PbMgZnSe3 (lead magnesium zinc selenide) in P3m1, no. 156 by PET-OMat-S (machine-learned potential) (remark: without LO-TO splitting) => highest Γ-point phonon frequency 285 cm⁻¹
Fe5Ga3 intermetallic in Cmmm, no. 65 by PET-OMat-S (machine-learned potential) (remark: doubtful: it relaxed to a cell whose proportions differ from the given one's by over 8%; without LO-TO splitting) => highest Γ-point phonon frequency 284 cm⁻¹
W2CoNiSi2 (tungsten cobalt nickel silicide) in R-3m, no. 166 by PET-OMat-S (machine-learned potential) (remark: without LO-TO splitting) => highest Γ-point phonon frequency 286 cm⁻¹
Li2PtCl6 (lithium platinum chloride) in Fm-3m, no. 225 by DFT (PBEsol) (remark: without LO-TO splitting) => highest Γ-point phonon frequency 366 cm⁻¹
Ti5Co4Pt intermetallic in P4/mmm, no. 123 by SevenNet-l3i5 (machine-learned potential) (remark: without LO-TO splitting) => highest Γ-point phonon frequency 223 cm⁻¹
In6GaSb7 (indium gallium antimonide) in R3, no. 146 by SevenNet-l3i5+D3(BJ) (machine-learned potential) (remark: without LO-TO splitting) => highest Γ-point phonon frequency 193 cm⁻¹
AlIn5N4Sb2 in P3m1, no. 156 by PET-OMAD-S (machine-learned potential) (remark: without LO-TO splitting) => highest Γ-point phonon frequency 714 cm⁻¹
UPO in P4/nmm by DFT (PBEsol) (remark: without LO-TO splitting) => highest Γ-point phonon frequency 365 cm⁻¹
C6H5N3OS in P2_1, no. 4, at 6 GPa by PET-MAD-S 1.6+D3(BJ) (machine-learned potential) (remark: without LO-TO splitting) => highest Γ-point phonon frequency 3227 cm⁻¹
NaZr2Cl6 in P-31m by SevenNet-0 (machine-learned potential) (remark: without LO-TO splitting) => highest Γ-point phonon frequency 254 cm⁻¹
Ag5Al4 intermetallic in Immm, no. 71 by DFT (PBEsol) (remark: without LO-TO splitting) => highest Γ-point phonon frequency 287 cm⁻¹
PbHgS2 (lead mercury sulfide) in P3m1, no. 156 by WC (remark: without LO-TO splitting) => highest Γ-point phonon frequency 305 cm⁻¹
Fe3Co4Si (iron cobalt silicide) in I4/mmm, no. 139 by PET-OMat-S (machine-learned potential) (remark: without LO-TO splitting) => highest Γ-point phonon frequency 320 cm⁻¹
Ni2CuSn intermetallic in P4/mmm, no. 123 by DFT (PBEsol) (remark: without LO-TO splitting) => highest Γ-point phonon frequency 245 cm⁻¹
Si7GeSn6 in Imm2, no. 44 by MACE-MPA-0 (machine-learned potential) (remark: without LO-TO splitting) => highest Γ-point phonon frequency 360 cm⁻¹
carbon diselenide in Pa-3, no. 205, at 3 GPa by r2SCAN+rVV10 (remark: without LO-TO splitting) => highest Γ-point phonon frequency 1316 cm⁻¹